Simulation summary

ωB97M-V/C-PCM//B3LYP-D4 gives H3PO4-induced splitting of Sn(OH)-OSnOH (SnO model cluster) at its Sn–O bond under aqueous conditions (3 further explicit waters, etchant at 1 mol/L, a path on which the metal first binds the new group) (remark: this method missed its lab check; rough, as its top isn't a saddle; the metal has fewer neighbors than in many solids, so may react far more easily than its film; the metal may hold too few waters; ωB97M-V's barriers on metals are below measured ones; forms with a further bridge, which can be much lower, were left out) a Gibbs free energy barrier at 25 °C (largest rise from the reactants or any preceding minimum) of 29.6 kJ/mol and a log10(k_Eyring/s⁻¹) per bond at 25 °C with 1 mol/L etchant of 7.6. LC-ωPBE-D3(BJ)/SMD//B3LYP-D4 gives the GeH2(OH)-GeH3 germanium cluster model with its Ge-Ge bond oxidized by H2O2 and HCl in aqueous solution (3 further explicit waters, etchant at 1 mol/L, its parts already together, multistep oxidation) (remark: this method missed its lab check; ωB97M-V's barriers for Ge and SiGe are far above those from measured etch rates) a Gibbs free energy barrier at 25 °C (largest rise from the reactants or any preceding minimum, including off-path minima) of 139.0 kJ/mol and a log₁₀(k_TST/s⁻¹) per bond (25 °C, [preassociated etchant] = 1 M) of -11.6. ωB97M-V/SMD//B3LYP-D4 predicts that the oxidative attack of H2O2 on the In–As bond of the In(OH)2(H2O)–AsH2 cluster model of InAs in water (6 further explicit waters, etchant at 1 mol/L, an alternative to the lowest path found, multistep oxidation) (remark: this method missed its lab check; probably too high, as this functional overestimates saddles with a long O-O bond; the metal has fewer neighbors than in many solids, so may react far more easily than its film; the metal may hold too few waters; ωB97M-V's barriers on metals are below measured ones) has a Gibbs free energy barrier at 25 °C (largest rise from the reactants or any preceding minimum) of 126.0 kJ/mol. r²SCAN-D4/SMD//B3LYP-D4 gives cleavage of the Si–C bond in Si(OH)3-CH3, a molecular model of low-k organosilicate glass, by aqueous HF (2 further explicit waters, etchant at 1 mol/L, an alternative to the lowest path found, associative path) (remark: this method missed its lab check) a Gibbs free energy barrier at 25 °C (largest rise from the reactants or any preceding minimum) of 152.8 kJ/mol. r²SCAN-D4/SMD//B3LYP-D4 gives cleavage of the Si–O bond in Si(CH3)(OH)2-OSiH3, a molecular model of low-k organosilicate glass, by aqueous H3PO4 (6 further explicit waters, etchant at 1 mol/L, associative path) (remark: this method missed its lab check) a Gibbs free energy barrier at 25 °C (largest rise from the reactants or any preceding minimum) of 68.4 kJ/mol and a log10(k_Eyring/s⁻¹) per bond at 25 °C with 1 mol/L etchant of 0.8. PBE0-D3(BJ)/SMD//B3LYP-D4 predicts that the hydrolysis of the Si–F bond in Si(SiH3)3–F (a cluster model of halogen-etched silicon) in aqueous solution (6 further explicit waters, in pure water, an alternative to the lowest path found, associative path) (remark: this method missed its lab check; rough, as a constrained structure stands in for a saddle) has a Gibbs free energy barrier at 25 °C (largest rise from the reactants or any preceding minimum) of 56.9 kJ/mol. ωB97M-V/C-PCM//B3LYP-D4 gives HF2⁻ attack on a Si(GeH3)(SiH3)(OH)-GeH3 cluster representing SiGe with Si–Ge bond rupture in aqueous medium (3 further explicit waters, etchant at 1 mol/L, associative path) (remark: this method missed its lab check; ωB97M-V's barriers for Ge and SiGe are far above those from measured etch rates) a Gibbs free energy barrier at 25 °C (largest rise from the reactants or any preceding minimum) of 55.4 kJ/mol and a log10(k_Eyring/s⁻¹) per bond at 25 °C with 1 mol/L etchant of 3.1. ωB97M-V/C-PCM//B3LYP-D4 predicts that neutral In–As bond hydrolysis in In(OH)2(H2O)–AsH2 (InAs cluster model) in water (4 further explicit waters, in pure water, hydrolysis) (remark: this method missed its lab check; the metal has fewer neighbors than in many solids, so may react far more easily than its film; the metal may hold too few waters; ωB97M-V's barriers on metals are below measured ones) has a Gibbs free energy barrier at 25 °C (largest rise from the reactants or any preceding minimum) of 119.4 kJ/mol and a log10 of the Eyring rate constant per bond (s⁻¹) in pure water at 25 °C of -8.1.